Calculated properties

When a nickel interstitial defect in baddeleyite-type HfO2 (charge -1, spin 1/2, about C1 symmetry, nucleus: Hf with 7 O at 2.10 to 2.26 Å and 1 Ni at 2.71 Å, 2.71 Å from the atom with the most spin) is calculated with DFT-HSE06 (remark: hardly checked against measurements for such a metal; this charge is never the stable one; the orbital term is left out, and may be large; the isotropic part lacks core polarization), the Hf-177 isotropic HFCC is -9.97 MHz and the dipolar ¹⁷⁷Hf hyperfine coupling constant T (A∥ = a_iso + 2T) is 0.42 MHz.